Computed values

- monoclinic GeSiCSn (Pm), neutral $\mathrm{V_{Si}}$ defect (next to 4 Ge), vs. pure elements, 24 atoms/cell: SevenNet-l3i5 (machine-learned potential) ΔE$_f$ 0.38 eV
- orthorhombic ordered W$_{0.5}$Mo$_{0.5}$N (Pmm2), neutral $\mathrm{V_{Mo}}$ defect (site 1 of 2), vs. pure elements, 32 atoms/cell: PET-OMAD-S (machine-learned potential) ΔE$_f$ -0.85 eV
- orthorhombic ordered TiGa$_{0.5}$Al$_{0.5}$ (Cmmm), neutral $\mathrm{Ga_{Al}}$ defect, vs. pure elements, 32 atoms/cell: DFT (PBE) ΔE$_f$ -0.12 eV
- tetragonal lithium titanium oxide (Li$_3$Ti$_8$O$_{16}$) (P$\bar{4}$m2), neutral $\mathrm{V_{O}}$ defect (site 2 of 4), vs. pure elements, 27 atoms/cell: DFT (PBEsol) ΔE$_f$ 5.80 eV
- rhombohedral ordered Ge$_{1.5}$Si$_{1.5}$N$_4$ (R3), neutral $\mathrm{V_{N}}$ defect (next to 3 Ge), vs. pure elements, 28 atoms/cell: DFT (PBE) (remark: doubtful: it includes the strain energy of another functional's geometry) ΔE$_f$ 2.02 eV
- tetragonal intermetallic RuCuAl$_4$ (P4/mmm), neutral $\mathrm{V_{Cu}}$ defect, vs. pure elements, 24 atoms/cell: AM05 (remark: doubtful: it includes the strain energy of another functional's geometry) ΔE$_f$ 1.20 eV
- trigonal Sn$_5$SiGe$_6$ (P31m), neutral $\mathrm{V_{Ge}}$ defect (site 1 of 3), vs. pure elements, 36 atoms/cell: PET-OMat-S (machine-learned potential) ΔE$_f$ 1.76 eV
- tetragonal barium zirconium oxide (BaZrO$_3$) (I4/mcm), neutral $\mathrm{V_{Zr}}$ defect, vs. pure elements, 30 atoms/cell: MACE-MPA-0 (machine-learned potential) ΔE$_f$ 15.49 eV
- orthorhombic iridium tungsten oxide (IrWO$_5$) (Amm2), neutral $\mathrm{Li_{i}}$ defect, vs. pure elements, 28 atoms/cell: vdW-DF2 (remark: doubtful: it includes the strain energy of another functional's geometry) ΔE$_f$ -3.03 eV
- Nb3WSi8 (Immm), neutral Nb vacancy (site 1 of 2), 36-atom cell, from the pure elements: SevenNet-0 (machine-learned potential) ΔE$_f$ 2.34 eV
- SnPt3S2Se6 (P3m1), neutral S vacancy (next to 3 Sn), 36-atom cell, from the pure elements: r2SCAN+D3(BJ) ΔE$_f$ 1.82 eV
- monoclinic ordered CdAs$_{0.5}$P$_{1.5}$ (C2), neutral $\mathrm{V_{As}}$ defect, vs. pure elements, 24 atoms/cell: PET-MAD-S 1.6 (machine-learned potential) ΔE$_f$ 1.74 eV
- trigonal tantalum tungsten sulfide (TaWS$_4$) (P$\bar{3}$m1), neutral $\mathrm{S_{W}}$ defect, vs. pure elements, 36 atoms/cell: LAK (remark: doubtful: it includes the strain energy of another functional's geometry) ΔE$_f$ 6.84 eV
- trigonal PbSi$_2$Ge$_3$ (P3m1), neutral $\mathrm{Ge_{Pb}}$ defect, vs. pure elements, 24 atoms/cell: DFT (PBE) ΔE$_f$ -0.79 eV
- CdPbSSe (R3m), neutral S-on-Pb antisite, 28-atom cell, from the pure elements: TPSS (remark: doubtful: it includes the strain energy of another functional's geometry) ΔE$_f$ 2.35 eV
- costibite CoSbS (Pmn2$_1$), neutral $\mathrm{S_{Sb}}$ defect, vs. pure elements, 24 atoms/cell: r2SCAN meta-GGA (remark: doubtful: it includes the strain energy of another functional's geometry) ΔE$_f$ 0.14 eV
- Sr2Sc2CAs2 (P-6m2), neutral Sr vacancy, 28-atom cell, from the pure elements: DFT (PBEsol) ΔE$_f$ 2.34 eV
- tetragonal intermetallic MgAl$_2$ (I4/mmm), neutral $\mathrm{V_{Al}}$ defect, 27-atom cell, Mg-rich growth conditions: DFT (PBEsol) (remark: doubtful: it includes the strain energy of another functional's geometry) ΔE$_f$ 0.83 eV
- monoclinic tantalum tungsten silicide (TaWSi$_4$) (C2/m), neutral $\mathrm{V_{Si}}$ defect (next to 5 Si, 2 Ta and 3 W), vs. pure elements, 36 atoms/cell: DFT (PBE) ΔE$_f$ 2.76 eV
- cadmium telluride (CdTe), neutral $\mathrm{V_{Te}}$ defect, 32-atom cell, Te-rich growth conditions: DFT (PBEsol) ΔE$_f$ 2.57 eV
- trigonal ordered Mg$_{0.25}$Zn$_{0.75}$O (P3m1), neutral $\mathrm{Zn_{Mg}}$ defect, vs. pure elements, 32 atoms/cell: SevenNet-l3i5 (machine-learned potential) ΔE$_f$ 2.39 eV
- Cu2Sb-type AlMnGe, neutral $\mathrm{Al_{Mn}}$ defect, vs. pure elements, 24 atoms/cell: r2SCAN meta-GGA (remark: doubtful: it includes the strain energy of another functional's geometry) ΔE$_f$ 1.23 eV
- CaF2 (Pnma), neutral Ca vacancy, 24-atom cell, F-rich: SevenNet-0 (machine-learned potential) ΔE$_f$ 1.35 eV
- Nb$_2$CSn MAX phase, neutral $\mathrm{V_{Sn}}$ defect, vs. pure elements, 32 atoms/cell: PET-OMat-S (machine-learned potential) ΔE$_f$ 1.64 eV